- NbIr2Rh in P4/mmm, neutral C in an interstitial position, 32-atom cell: PBEsol density of electronic states g(E) within roughly 0.4 eV on either side of the Fermi level 0.460 states/eV per atom